First-principles data

rev-vdW-DF2 predicts that HfZrV4 (F-43m) has a N(E) within ~0.4 eV of E$_{F}$ of 1.781 states/eV per atom.